First-principles data

According to GGA-PBE, an As_{O} center (next to 2 Ti) in Ba₃TaTi₂O₉ (P3̄m1) (1/18 substitution) has a lattice constant a of 5.842 Å, a lattice constant c of 7.188 Å, a mean distance from the doped site to its 2 nearest neighbours of 2.360 Å and a change in volume per atom of 6.073 %.

According to GGA-PBE, a vanadium-for-Hf substitution (next to 2 C and 1 N) in Hf₂Ti₂CN (Pm) (12.5% V doping) has a lattice constant a of 5.154 Å, a lattice constant b of 3.179 Å, a lattice constant c of 5.154 Å, a mean distance from the doped site to its 3 nearest neighbours of 2.112 Å and a change in volume per atom of -2.250 %.

According to r²SCAN, Ge substituting for As (site 1 of 4) in Ga5PAs4 (Cm) (1 in 20) has a lattice constant a of 13.17 Å, a lattice constant b of 3.977 Å, a lattice constant c of 9.729 Å, a mean distance from the doped site to its 4 nearest neighbours of 2.407 Å and a change in volume per atom of 0.047 %.

At the GGA-PBEsol level, S substituting for P in NbP (Fdd2) (under +0.75% of biaxial strain in the (110) plane, 10% S) shows a lattice constant a of 4.669 Å, a lattice constant b of 4.726 Å, a lattice constant c of 11.39 Å, a mean distance from the doped site to its 6 nearest neighbours of 2.526 Å and a change in volume per atom of -0.146 %.